First-principles data

Formula & Case & Method & Remark & Result \\
\hline
hydroxylated m-ZrO$_{2}$($\bar{1}$11) slab with 4.5 bridge-bonded OH per nm² of surface & surface O atom (bonded to Zr, and to Hf of the adsorbate; 0.4 Å above the adsorbate-free surface's top heavy atom) beside the adsorbed product of the step O-H* + O-Hf(C5H5)(NMe2)2* → (O)2Hf(C5H5)(NMe2)* + HNMe2 (earlier: HfCp(NMe2)3 binds at O-H and loses NMe2 as HNMe2), surface coverage 0.75 nm⁻² & HSE06 ΔSCF on r2SCAN+rVV10 geometries & its lab check passed, but had no case like this; the product may have lower forms & oxygen 1s ionisation energy referred to the adsorbate-free surface's vacuum level after calibration against a single measured line 534.19 eV; O 1s BE shift from the substrate signal -0.44 eV \\
CFClBr + F⁺ + 2e⁻ channel in the electron ionization of gas-phase CF$_{2}$ClBr & - & CCSD(T)//ωB97X-D3(BJ) & - & reaction threshold energy from thermochemistry at 0 K 22.19 eV \\